Computed values

* O interstitial near the interface of noncrystalline SiO₂ on noncrystalline InGaZnO₄ (model 2), 4.0 Å into the amorphous InGaZnO4 from interface 2, bonded to 2 In + 1 Zn at charge +2, bonded to 2 In + 1 Zn at charge -2: HSE06 hybrid DFT (remark: one site in one model; the defect moves or rebonds away from this site; this method missed its lab check) ε(+1/0) − E_VBM, a-InGaZnO₄ 1.19 eV, thermodynamic transition level (+1/0), energy below the conduction band minimum of amorphous InGaZnO₄ 1.44 eV, ε(+1/0) − E_VBM, a-SiO₂ 1.92 eV, thermodynamic transition level (+1/0), energy below the conduction band minimum of amorphous SiO₂ 5.55 eV
* Ga vacancy close to the interface between an amorphous Al₂O₃ layer and the amorphous InGaZnO₄ beneath it, 2.2 Å into the amorphous InGaZnO4 from interface 1: HISS (remark: one site in one model; a metastable level in HSE06; an unsure charge correction; the same calculation in HSE06 missed its lab check) ε(-2/-3) − E_VBM, a-InGaZnO₄ 1.93 eV